{"formula": "thermal ALD of Mo on Mo(110) from Mo((CH3)3CN)2(N(CH3)2)2, then O2, then CH3OH", "case": "doses: 10 Pa for 2 s then 100 Pa for 10 s then 100 Pa for 10 s, with 5 s purges", "xc": "a mean-field microkinetic model on rev-vdW-DF2 (worse than guessing on published processes)", "remark": "this model missed its lab check; the model has no sink for the precursor's carbon, so any that stays limits growth; saturation is unsure, as dense layers rebuild the surface; no growth of Mo; that may be false, as this functional puts deposition too far uphill; not yet steady", "net Mo gain per ALD cycle at a substrate temperature of 400 °C [atoms/nm²]": 0.010}
{"formula": "three-step thermal ALD of Mo3Si with MoI4, SiHCl3 and H2 pulses, in that order, on Si-terminated Mo3Si(110)", "case": "doses: 10 Pa for 2 s then 100 Pa for 10 s then 100 Pa for 10 s, with 5 s purges", "xc": "a mean-field microkinetic model on rev-vdW-DF2 (worse than guessing on published processes)", "remark": "this model missed its lab check; growth from the precursor alone may be false; whether it grows is reversed if a metal atom can join or leave the film with one halogen; unlimited, CVD-like growth from an endless supply of gas, with solid MoI2 favoured; the amount may depend on the film's assumed reach", "net Mo gain per ALD cycle at a substrate temperature of 200 °C [atoms/nm²]": 5.2, "net Si gain per ALD cycle at a substrate temperature of 200 °C [atoms/nm²]": 2.6}
{"formula": "thermal ALD cycle Mo(PF3)6 → purge → SiH3CH3 → purge for MoSi2 on Si-terminated MoSi2(112) of the tetragonal phase", "case": "doses: 10 Pa for 2 s then 100 Pa for 10 s, with 5 s purges", "xc": "a mean-field microkinetic model on r2SCAN+rVV10//rev-vdW-DF2 (worse than guessing on published processes)", "remark": "this model missed its lab check; saturation is unsure, as dense layers rebuild the surface; no growth of MoSi2, with solid SiC favoured; that may be false, as this functional puts deposition too far uphill; not yet steady", "net Mo gain per ALD cycle at a substrate temperature of 300 °C [atoms/nm²]": 0.00, "net Si gain per ALD cycle at a substrate temperature of 300 °C [atoms/nm²]": 0.00}